Calculations on an O atom (bonded to 1 In, 1 Ga and 2 Zn at 1.87 to 2.21 Å) in amorphous InGaZnO4 of low density (5.53 g/cm³) (defect-free, quenched sample 4) with r2SCAN (remark: such values missed their lab check; a learned potential made the glass) yield an oxygen-17 quadrupolar coupling C_Q of -1.99 MHz and an EFG tensor asymmetry of 0.73.